Computed values

Q: What does r2SCAN give for CaGa2As2 [R-3m] (at 300 K)?
A: The κ$_{ph}$ is 8.1 W/m·K, the isotopically pure lattice thermal conductivity is 8.1 W/m·K, the κ$_L$ at 100 nm grain size is 5.5 W/m·K, the phonon thermal diffusivity is 4.7 mm²/s, the heat capacity at constant volume (C$_v$) is 1.71 MJ/(m³ K) and the heat-capacity-weighted phonon–phonon linewidth in per cent of frequency is 1.0.

Q: What does r2SCAN give for FeRh2Se4 [C2/m] (at 600 K)?
A: The κ$_{ph}$ is 1.5 W/m·K, the isotopically pure lattice thermal conductivity is 1.5 W/m·K, the κ$_L$ at 100 nm grain size is 1.3 W/m·K, the phonon thermal diffusivity is 0.70 mm²/s, the heat capacity at constant volume (C$_v$) is 2.14 MJ/(m³ K) and the heat-capacity-weighted phonon–phonon linewidth in per cent of frequency is 5.2.